Calculated properties

Task: estimate the DD-PBE0 on HSE06 geometries result for the Zn vacancy (V_Zn) in zinc monoxide (charge 0, spin 1, about Cs symmetry, nucleus: Zn with 4 O at 1.94 to 2.00 Å, 2.0 Å from the atom with the most spin, mean of 2 alike, the higher in isotropic coupling's size of 2 such) (remark: the isotropic part lacks core polarization).
Answer: isotropic ⁶⁷Zn hyperfine coupling a -9.85 MHz and axial ⁶⁷Zn hyperfine coupling b (A∥ = a + 2b) -0.99 MHz